{"compound": "BaSr3Sb3", "space_group": "P213", "method": "r²SCAN+rVV10", "quadrupole coupling size (Sb) [MHz]": 62.3, "highest NQR line (Sb) [MHz]": 17.9}
{"compound": "Ba₃CrTi₂O₉", "space_group": "C2/m", "method": "r²SCAN+U", "quadrupole coupling size (Ti) [MHz]": 12.3, "highest NQR line (Ti) [MHz]": 2.64}
{"compound": "Sc₂VFe₅B₂", "space_group": "P4/mbm", "method": "r2SCAN meta-GGA", "quadrupole coupling size (V) [MHz]": 2.96, "highest NQR line (V) [MHz]": 0.634, "field gradient Vzz (B) [×10²¹ V/m²]": 0.13, "field gradient's asymmetry (B)": 0.85, "quadrupole coupling size (B) [MHz]": 0.125, "highest NQR line (B) [MHz]": 0.070}
{"compound": "CsNa2Gd2(BO3)(PO4)2", "space_group": "Cmcm", "method": "r2SCAN meta-GGA", "quadrupole coupling size (Na) [MHz]": 4.65, "highest NQR line (Na) [MHz]": 2.42, "field gradient Vzz (Gd) [×10²¹ V/m²]": 4.98, "field gradient's asymmetry (Gd)": 0.43, "quadrupole coupling size (Gd) [MHz]": 153, "highest NQR line (Gd) [MHz]": 78.8}
{"compound": "KTaOBr₄", "space_group": "C2", "method": "r²SCAN+rVV10", "quadrupole coupling size (Ta) [MHz]": 4451, "highest NQR line (Ta) [MHz]": 953, "field gradient Vzz (O) [×10²¹ V/m²]": -0.96, "field gradient's asymmetry (O)": 0.65, "quadrupole coupling size (O) [MHz]": 0.596, "highest NQR line (O) [MHz]": 0.167}
{"compound": "ZrTaFeRu", "space_group": "P4mm", "method": "r2SCAN meta-GGA", "quadrupole coupling size (Ru) [MHz]": 6.89, "highest NQR line (Ru) [MHz]": 2.07}
{"compound": "Cs₈SI₃Cl₃", "space_group": "R3̄m", "method": "r²SCAN+rVV10", "quadrupole coupling size (I) [MHz]": 67.7, "highest NQR line (I) [MHz]": 20.3, "field gradient Vzz (Cl) [×10²¹ V/m²]": -0.34, "field gradient's asymmetry (Cl)": 1, "quadrupole coupling size (Cl) [MHz]": 0.679, "highest NQR line (Cl) [MHz]": 0.392}
{"compound": "BaMg₂NiZn", "space_group": "P4/mmm", "method": "r2SCAN meta-GGA", "quadrupole coupling size (Mg) [MHz]": 16.0, "highest NQR line (Mg) [MHz]": 4.74, "field gradient Vzz (Ni) [×10²¹ V/m²]": -1.06, "field gradient's asymmetry (Ni)": 0.00, "quadrupole coupling size (Ni) [MHz]": 4.14, "highest NQR line (Ni) [MHz]": 2.07}
{"compound": "La2RuIr3Si4", "space_group": "P-4m2", "method": "r2SCAN meta-GGA", "quadrupole coupling size (Ru) [MHz]": 98.6, "highest NQR line (Ru) [MHz]": 29.6}
{"compound": "Sc6ZnAs2", "space_group": "P-62m", "method": "r2SCAN meta-GGA", "quadrupole coupling size (As) [MHz]": 10.8, "highest NQR line (As) [MHz]": 5.42}
{"compound": "K₆OBr₂Cl₂", "space_group": "C2/m", "method": "r²SCAN+rVV10", "quadrupole coupling size (Br) [MHz]": 13.7, "highest NQR line (Br) [MHz]": 7.65, "field gradient Vzz (Cl) [×10²¹ V/m²]": 0.92, "field gradient's asymmetry (Cl)": 0.13, "quadrupole coupling size (Cl) [MHz]": 1.82, "highest NQR line (Cl) [MHz]": 0.912}
{"compound": "CsNbO(SO₄)₂", "space_group": "Pnma", "method": "r2SCAN meta-GGA", "quadrupole coupling size (Nb) [MHz]": 37.8, "highest NQR line (Nb) [MHz]": 5.96}